Computed values

* Ta10CoIr in No. 12: TM DOS within ~0.4 eV of E_F 0.746 states/eV per atom, spin polarization around the Fermi energy 5.29 %, largest atomic spin magnetic moment 1.094 Bohr magnetons
* Y3IrPtAgIn3 in No. 143: DFT-LDA DOS within ~0.4 eV of E_F 0.555 states/eV per atom